[HSE06 hybrid DFT] Y on Hf's site in a stack of monoclinic HfO2(001) between Ti3AlC(001) electrodes, 2.9 Å from the electrode's outer plane at interface 1, at a site bonded to 6 O, 7.5×10¹³ per cm² (remark: one site in one model; run without spin; only its sign was checked against measurements): electron Schottky barrier shift (positive if the effective work function rises) = 0.14 eV
[r2SCAN meta-GGA] aluminum on titanium's site in a stack of monoclinic HfO2(001) sandwiched between TiN(111) electrodes, in the terminating plane of the electrode at interface 1, site with 1 Hf, 3 N and 1 O bonded neighbors, sheet density 6.3×10¹³ cm⁻² (remark: one site in one model; only its sign was checked against measurements): electron Schottky barrier shift (positive if the effective work function rises) = -0.01 eV
[r2SCAN meta-GGA] O on N's site in a stack of orthorhombic Hf0.5Zr0.5O2 between TiN(111) electrodes with 5.6 more O per nm², 3.5 Å into the electrode, measured from interface 1, bonded to 6×Ti, 6.3×10¹³/cm² (remark: one site in one model; the oxide holds a little charge at the Fermi level; only its sign was checked against measurements): electron Schottky barrier shift (positive if the effective work function rises) = -0.01 eV
[DFT (PBEsol)] Cl on N's site in a stack of monoclinic ZrO2(010) between TiN(001) electrodes with 5.5 more O per nm², topmost electrode plane facing the oxide at interface 1, 5 Ti ligands, N_s = 9.2×10¹³ cm⁻² (remark: one site in one model; includes a wider rearrangement of the stack; another form of the defect shifts it differently; only its sign was checked against measurements): electron Schottky barrier shift (positive if the effective work function rises) = -0.09 eV
[HSE06 hybrid DFT] an O vacancy in a stack of amorphous HfO2 between TaN(001) electrodes, 1.9 Å from the electrode's outer plane at interface 2, at a site bonded to 2 Hf + 1 Ta, 8.0×10¹³ per cm² (remark: one site in one model; the defect moves or rebonds away from this site; includes a wider rearrangement of the stack; another form of the defect shifts it differently; only its sign was checked against measurements): electron Schottky barrier shift (positive if the effective work function rises) = 0.24 eV
[DFT (PBEsol)] extra H atom at an interstitial site in a stack of amorphous Al2O3 between TiN(001) electrodes, in the electrode, 3.6 Å from interface 2, 8.6×10¹³ cm⁻² (remark: one site in one model; only its sign was checked against measurements): electron Schottky barrier shift (positive if the effective work function rises) = 0.02 eV
[r2SCAN meta-GGA] O vacancy in a stack of orthorhombic Hf0.5Zr0.5O2 between W(001) electrodes, N = 7.5×10¹³ cm⁻², 1.9 Å from the electrode's outermost plane at interface 2, site with 1 W and 2 Zr bonds (remark: one site in one model; only its sign was checked against measurements): electron Schottky barrier shift (positive if the effective work function rises) = -0.07 eV
[HSE06 hybrid DFT] interstitial H in a stack of monoclinic HfO2(010) between W(110) electrodes with 5.6 more O per nm², in the electrode, 3.3 Å from interface 1, 9.4×10¹³ cm⁻² (remark: one site in one model; only its sign was checked against measurements): electron Schottky barrier shift (positive if the effective work function rises) = 0.00 eV
[r2SCAN meta-GGA] interstitial O in a metal/insulator/metal stack of amorphous Al2O3 between Mo(110) electrodes, with 6.2 more O per nm², d = 1.1 Å from the electrode's outermost plane, interface 2, 8.9×10¹³ cm^-2 (remark: one site in one model; only its sign was checked against measurements): electron Schottky barrier shift (positive if the effective work function rises) = 0.42 eV
[DFT (PBEsol)] Si site occupied by Al in a stack of amorphous SiO2 between two TiN(001) contacts with an extra 1.7 O per nm², N = 8.6×10¹³ cm⁻², 2.1 Å from the electrode's outermost plane at interface 1, site with 1 N and 3 O bonds (remark: one site in one model; only its sign was checked against measurements): electron Schottky barrier shift (positive if the effective work function rises) = 0.28 eV